First-principles data

AlRh₄Mg₃ (space group Im3̄m), (310) surface by GGA-PBEsol -> surface energy per unit area 2.11 J m⁻²
ScAlN2 (space group Pna21), (010) surface by r²SCAN -> surface energy per unit area 1.90 J m⁻²
Sn23O44 (space group C2/m), (100) surface by r²SCAN -> surface energy per unit area 0.07 J m⁻²
Hf₂MgYN₄ (space group Imma), (110) surface by r²SCAN -> surface energy per unit area 1.34 J m⁻²
TaSc₃O₇ (space group Cm), (203̄) surface by r²SCAN -> surface energy per unit area 1.07 J m⁻²
Al₃MgAs₃Te (space group Pmn2₁), (230) surface by r²SCAN -> surface energy per unit area 0.54 J m⁻²
ordered Cs₂Te₁.₅Se₀.₅S (space group P1), (101̄) surface by r2SCAN+rVV10 -> surface energy per unit area 0.26 J m⁻²
aluminum antimonide (AlSb) (space group Pbam), (021) surface by r2SCAN+rVV10 -> surface energy per unit area 0.68 J m⁻²
nickel disilicide (NiSi₂) (space group Fm3̄m), (111) surface, without spin polarization by r²SCAN -> surface energy per unit area 1.14 J m⁻²
PdFe₃ (space group Fm3̄m), (110) surface by r²SCAN -> surface energy per unit area 2.01 J m⁻²
InAg (space group Pm3̄m), (110) surface by r2SCAN+rVV10 (remark: perhaps lowered by a distortion) -> surface energy per unit area 0.59 J m⁻²
MnHfB₄ (space group Cmmm), (010) surface by r²SCAN -> surface energy per unit area 2.92 J m⁻²
Be₃MgSe₄ (space group I4̄2m), (110) surface by r2SCAN+rVV10 -> surface energy per unit area 0.64 J m⁻²
ordered CdSbAs₀.₂₅P₀.₇₅ (space group C2), (114̄) surface by r²SCAN (remark: may be polar) -> surface energy per unit area 0.48 J m⁻²
Rh8ZnGeSi2 (space group Pm), (210) surface by r²SCAN -> surface energy per unit area 1.87 J m⁻²
Hg2Ga4GeSiP8 (space group Pm), (023) surface by r²SCAN -> surface energy per unit area 0.64 J m⁻²
ordered MgHf₀.₅Zr₁.₅N₃ (space group P1̄), (103̄) surface by r²SCAN -> surface energy per unit area 1.45 J m⁻²
W₃Ti (space group R3̄m), (011̄8) surface by r²SCAN -> surface energy per unit area 3.04 J m⁻²
Ti₂NiZn₃O₉ (space group P3c1), (011̄2) surface, without spin polarization by r²SCAN (remark: may be polar) -> surface energy per unit area 1.32 J m⁻²
ordered In₀.₅GaAl₀.₅BiSb (space group R3m), (112̄3) surface by r²SCAN -> surface energy per unit area 0.57 J m⁻²
MoTiKCsN₄ (space group Pca2₁), (101) surface by r²SCAN (remark: may be polar) -> surface energy per unit area 1.03 J m⁻²
arsenic oxychloride (AsOCl) (space group P2₁2₁2₁), (001) surface by r2SCAN+rVV10 -> surface energy per unit area 0.20 J m⁻²
ReRuAl (space group P4mm), (100) surface by GGA-PBEsol -> surface energy per unit area 3.14 J m⁻²
InY₃N₂ (space group P6₃/mmc), (101̄2) surface by r²SCAN -> surface energy per unit area 1.24 J m⁻²
Ga₆Er (space group P4/nbm), (212) surface by r²SCAN -> surface energy per unit area 0.92 J m⁻²
IrCo₅ (space group P6̄2m), (101̄0) surface by r²SCAN -> surface energy per unit area 2.30 J m⁻²
AlGe2As (space group I-42d), (114) surface by r²SCAN -> surface energy per unit area 0.79 J m⁻²
Sn₂KBr₅ (space group I4/mcm), (111) surface by r2SCAN+rVV10 -> surface energy per unit area 0.26 J m⁻²
Li5AgSb2 (space group P-4m2), (101) surface by r²SCAN -> surface energy per unit area 0.48 J m⁻²
BiY₂Te₃ (space group P4̄m2), (111) surface by r2SCAN+rVV10 -> surface energy per unit area 0.53 J m⁻²
TcLu₆O₁₂ (space group R3̄), (0001) surface by r²SCAN -> surface energy per unit area 0.90 J m⁻²
Sn4SiTe5 (space group P1), (210) surface by r2SCAN+rVV10 -> surface energy per unit area 0.34 J m⁻²